First-principles data

mBEEF gives a neutral Ga vacancy (site 1 of 6) in Ga6P3AsSb2 (P3m1) (36-atom cell, from the pure elements) (remark: doubtful: it includes the strain energy of another functional's geometry) an E_form of 2.65 eV.
DFT (PBEsol) gives a neutral Ba monovacancy (site 2 of 2) in Ba3Ti2MnO9 (P-3m1, #164) (relative to the pure elements, supercell of 30 atoms) an E_form of 8.38 eV.
r2SCAN+SOC gives neutral antisite Ta on the Nb sublattice (site 2 of 5) in TaNb14Sn (P4/mmm, #123) (relative to the pure elements, supercell of 32 atoms) (remark: doubtful: it includes the strain energy of another functional's geometry) an E_form of 0.06 eV.
r2SCAN+D3(BJ) gives the neutral Te self-interstitial in SnPtS2Te2 (Pm, #6) (relative to the pure elements, supercell of 24 atoms) an E_form of 2.23 eV.